Cr2(CN2)3 in R-3c, compare: mixture by RPBE => V<sub>0</sub> (RPBE) 11.78 A^3/atom, RPBE enthalpy of formation ΔH<sub>f</sub> at 0 K 0.021 eV per atom, maximum atomic moment m<sub>max</sub> at the RPBE level 2.49 μB
K4NbSb3O12 in R-3m, compare: mixture by RPBE => V<sub>0</sub> (RPBE) 15.51 A^3/atom, RPBE enthalpy of formation ΔH<sub>f</sub> at 0 K -1.618 eV per atom
Na2 S4 Sn1 Zn1 in I-4, compare: mixture by RPBE => V<sub>0</sub> (RPBE) 26.82 A^3/atom, RPBE enthalpy of formation ΔH<sub>f</sub> at 0 K -0.819 eV per atom
B1 N5 Si2 Zn2 in P2<sub>1</sub>, compare: mixture by RPBE => V<sub>0</sub> (RPBE) 9.66 A^3/atom, RPBE enthalpy of formation ΔH<sub>f</sub> at 0 K -0.555 eV per atom